## antiferrodistortive strontium titanium trioxide, H interstitial, charge +1, C1 but nearly C2v symmetry, local vibrational mode: the highest of 2, mainly a stretch of O-H
PBEsol at r²SCAN's lattice results
remark: the perfect host has unstable modes in r2SCAN
ω_harm: 3339 cm-1

## neutral complex [ReO₃(C₂H₄O₂)(OH)] in water, trigonal bipyramidal, singlet, ligand bound by 1 carboxyl O, protonated at carboxyl O; ligand, in any protonation state: acetate
B3LYP-D4/C-PCM with 12 explicit outer waters results
⟨r(Re–O_carboxyl)⟩: 2.423 Å
average rhenium–oxo bond length: 1.720 Å
⟨r(Re–OOH)⟩: 1.844 Å
total number of HBs donated to the outer solvating waters: 2
number of solute–outer water hydrogen bonds with the solute as acceptor: 5

## Ni(iPr-amd)2* → Ni(CH₃CH(CH₃)NC(CH₃)NC(CH₃)CH₃)(iPr-amd)* + H* on the mixed Al/Ni-terminated NiAl(110) surface bearing 1.8 CH₃CH(CH₂)CH₃ per nm², 1.64 nm² cell, iPr-amd: N,N'-diisopropylacetamidinate
harmonic transition-state theory on rev-vdW-DF2 results
remark: this method missed its lab check on clean surfaces' barriers; any barrier to entering the layer is left out; may be too fast, as any rise to the separated fragments isn't counted
base-10 logarithm of the reaction probability per incident gas molecule at 300 °C, if not blocked by the layer: -3.6

## reaction MoCl₅* + SiI₃* → MoCl₄* + SiClI₃* on the Si-terminated Mo₅Si₃(110) surface
rev-vdW-DF2 results
remark: this method missed its lab check; the saddle has no imaginary mode on a rigid slab; further bonds break past the saddle
reaction barrier referenced to the separately adsorbed reactants: 0.96 eV

## amorphous HfO₂ surface at a coverage of 6.7 F atoms per nm², surface Hf atom (bonded to 7 O, and to F of the adsorbate; 3.7 Å below the adsorbate-free surface's top heavy atom) beside intact adsorbed ClF3, surface coverage 0.84 nm⁻²
PBEsol ΔSCF on r²SCAN+rVV10 geometries results
remark: its lab check passed, but had no case like this; one small patch, and a learned potential made the glass; the surface is metastable, as it has a lower form; partly dissociated, with a bond stretched by over 18%; at best metastable, as a reacted form is lower; less sure for a transition metal in a compound
Hf 4f7/2 relative binding energy (substrate line set to zero): 0.57 eV

## theta-Al2O3 (C2/m), Hf on Al's site next to a vacancy of Al, charge -1, spin 1/2, on the Al site with 4 O at a mean 1.77 Å and the Al site with 6 O at a mean 1.93 Å, about Cs symmetry, nucleus: Al with 6 O at 1.84 to 1.97 Å, part of the defect, 3.48 Å from the atom with the most spin
DD-PBE0 on HSE06 geometries results
²⁷Al CQ: 3.86 MHz
net unpaired spin inside the atomic Voronoi polyhedron: 0.000 electrons

## α-cristobalite SiO₂(101) surface with 4.9 single silanol groups/nm², reaction O-GaMe2* + Me2NNH2 → O-GaMe(NHNMe2)* + CH4 (co-reactant's ligand exchange; following O-H* + GaMe3 → O-GaMe2* + CH4; the grafted Ga is bonded to one O and one OH of the surface), slab area 1.63 nm² per cell
HSE06-D3(BJ)//r²SCAN+rVV10 with a ωB97M-V cluster correction results
remark: not checked against measurements
net energy change from isolated reactants to isolated products: -0.57 eV
pre-desorption reaction energy E_rxn (vs. separated reactants): -0.77 eV
desorption energy of the gas-phase product: 0.21 eV

## bixbyite diindium trioxide, Ga–Ga complex (Ga_{In}–Ga_{In}), charge +1, spin 1/2, on the In site with 6 O at a mean 2.18 Å and the In site with 6 O at a mean 2.19 Å, about C1 symmetry, nucleus: In with 6 O at 2.13 to 2.21 Å, 2.19 Å from the atom with the most spin
r²SCAN on HSE06 geometries results
remark: the isotropic part lacks core polarization
¹¹⁵In isotropic hyperfine constant: -118 MHz
b(¹¹⁵In) (A∥ = a + 2b): -3.34 MHz

## Ni₃Si (trinickel silicide) (Pm3̄m, #221), migration of the vanadium interstitial
r2SCAN meta-GGA results
remark: not checked against measurements
activation energy for migration within the (010) plane: 0.97 eV
upper bound on the barrier to 3D long-range migration, Em: 1.15 eV
solution energy at the highest saddle point, relative to bulk V: 4.92 eV

## 3C-SiC (F-43m), Mn on Si's site, 3C polytype, charge +1, spin 1, about Td symmetry, nucleus: C with 3 Si at 1.91 Å and 1 Mn at 1.92 Å, 1.92 Å from the atom with the most spin, mean of 4 alike
r²SCAN on HSE06 geometries results
remark: may be spin-contaminated; in a test radical the isotropic part was over 25% off the all-electron value
isotropic ¹³C hyperfine coupling constant: -20.3 MHz
¹³C anisotropic hyperfine parameter b (A∥ = a + 2b): -3.03 MHz

## reaction IrCp(CO)2* → Ir(CO)2* + (Cp)* on Ir(211) precovered with 7.7 O per nm², cell cross-section 1.82 nm^2
harmonic transition-state theory on r²SCAN+rVV10//rev-vdW-DF2 results
remark: the same calculation in rev-vdW-DF2 missed its lab check on clean surfaces' barriers; an adsorbed state may be short-lived; the barrier may be too high, as the path starts above the reactants' lowest state; no saddle was found on the path; may be too fast, as any rise to the separated fragments isn't counted
log10 k_fwd (s⁻¹) at 200 °C: 10.5
log10 k_fwd (s⁻¹) at 300 °C: 11.1
log10 k_fwd (s⁻¹) at 400 °C: 11.6

## interstitial H near the Si₃N₄/GaN(11̄00) interface, distance to interface 2 = 4.6 Å, in a-Si₃N₄, CN(N) = 1 at q = +1, CN(Si) = 1 at q = -1
HSE06 hybrid DFT results
remark: one site in one model; a metastable level; this method missed its lab check; includes rebonding
vertical transition level relative to the valence band maximum of GaN, q = -1 → 0: 1.02 eV
E_rel (q: -1 → 0, after the vertical transition): 0.57 eV
configuration coordinate displacement ΔQ for the 0/-1 transition: 5.3 amu^½ Å